PBEsol predicts that molybdenum iridium silicide (Mo₂IrSi₃) (space group P4/mmm, #123) ((110) in-plane biaxial strain of +3%) has a DOS within ~0.2 eV of E_F of 0.662 states/eV per atom, a total energy per atom referenced to zero strain of 22.42 meV per atom and an average in-plane stress (σ_xx + σ_yy)/2 (tensile > 0) of 8.229 GPa.
PBEsol gives Al₂AsIn₂N₃ (space group C2, #5) (cell parameters taken from In₂Al₂N₃P) (remark: doubtful: the gap is so narrow that the bands may be crossed or inverted) a calculated minimum direct band gap of 0.068 eV.
PBEsol0 gives O₂Si (space group I4̄2d, #122) (remark: doubtful: it includes the strain energy of another functional's geometry) a structural energy difference relative to the C2221 form of -1.95 meV per atom.
HSE06 gives potassium sodium zinc fluoride (K₂NaZnF₆) (space group Fm3̄m, #225) (remark: without LO-TO splitting) a top zone-centre optical mode of 463 cm⁻¹.